rev-vdW-DF2 predicts that CHCN adsorbed on the NiSi (010) facet terminated by nickel and silicon (b axis shortest, c axis longest) has a d(C_ads–Si_surf), shortest of 1.92 angstrom, a d(C_ads–Ni_surf), shortest of 2.16 angstrom, a d(N_ads–Si_surf), shortest of 1.79 angstrom, a C–H bond distance in the adsorbate of 1.09 angstrom, a C-C bond length of the adsorbed species of 1.35 angstrom and a C–N bond distance in the adsorbate of 1.20 angstrom.
rev-vdW-DF2 predicts that CH3CH(CH3)NCHCNC(CH3)CH3 on Si-terminated NiSi2(111) has a d(C_ads–Si_surf), shortest of 1.97 angstrom, a d(N_ads–Si_surf), shortest of 1.83 angstrom, a d(C_ads–Ni_surf), shortest of 2.08 angstrom, a longest C–C bond in the adsorbed species of 1.53 angstrom and a largest C-N bond length inside the adsorbate of 1.49 angstrom.